In4Se3S (P3m1) | PBE+D3(BJ) | K_0 29 GPa
WRu (P-6m2) | vdW-DF-C09 | K_0 331 GPa
TiVS2Se2 (P2/m) | LDA | net magnetic moment μ 0.00 μ_B/atom
Al3SbAs2 (P3m1), -1.5% biaxial strain in the (0001) plane | GLLB-SC | average electron effective mass 0.34 m_e
TlNbC2 (P6_3mc) | WC (remark: doubtful: the gap is so narrow that the bands may be inverted) | average electron effective mass 0.14 m_e
K2TaNbO6 (Fm-3m), at 2.5 GPa | PBEsol | average high-frequency dielectric constant 5.838 | orientationally averaged refractive index in the long-wavelength limit 2.416 | birefringence Δn (n_e − n_o) 0.000 [expt.: KTa0.5Nb0.5O3 (alloy): refractive index 2.275 (film, at 488 nm)]
CaC2 (calcium acetylide) (R-3m) | r²SCAN+D4 (remark: doubtful: it includes the strain energy of another functional's geometry) | ΔE_f -0.14 eV per atom [expt.: CaC2 (C11, I4/mmm): formation enthalpy -59.8 kJ/mol (298 K)]
GeSb2Se4 (R3m) | LDA | lowest ω_opt(Γ) (< 0 if imaginary) 47.27 1/cm
AlB5N6 (Cm) | LDA | cell volume per atom 6.5 Å3/atom
Cd2SnMgO4 (P4mm) | MACE-MPA-0 (machine-learned potential) (remark: without LO-TO splitting) | top zone-centre optical mode 583 1/cm
Cu2CoSn (Fm-3m) | TPSS | density of states within about 0.2 eV of the Fermi energy 0.655 states/eV per atom | average v_F 3.947 10⁵ m/s | spin polarisation near the Fermi level -49.41 % | largest local magnetic moment (spin contribution) 1.364 Bohr magnetons
InAlAsSb (Pm) | PBE | cell volume per atom 29.6 Å3/atom
Cr4MnFeB4 (P4/m), +0.75% uniaxial strain along [001] | CHGNet 0.3.0 (machine-learned potential) | cell volume per atom 8.8 Å3/atom
AlBN2 (Pmmn) | rev-vdW-DF2 | unit cell dimension a 2.768 Å | unit-cell edge length b 5.425 Å | length of lattice vector c 5.052 Å | calculated density 2.880 g/cc | mean NN distance 1.556 Å | smallest first-neighbour distance of boron 1.456 Å
HfCoNiSi2 (I-4m2), -3% uniaxial strain along [001] | MACE-MPA-0 (machine-learned potential) | cell volume per atom 13.5 Å3/atom
PtNi3Ti2Si2 (Pm) | SevenNet-l3i5 (machine-learned potential) | K_0 174 GPa